Calculated properties

Compound  Symmetry  Theory  Remark  Mixing energy relative to Ca2GeO4 and Pb2GeO4 in the Fddd structure [meV atom⁻¹]
PbCaGeO4  Fdd2, No. 43  BEEF-vdW  doubtful: the cell and its end members may not have kept one structure  -2.000